DFT results

r2SCAN predicts that SiN2 (space group Pa-3) has a volume per atom of 7.3 Å3/atom.
SevenNet-l3i5 (machine-learned potential) gives Co₂LaSiGe (space group I4mm) a volume per atom of 16.7 Å3/atom.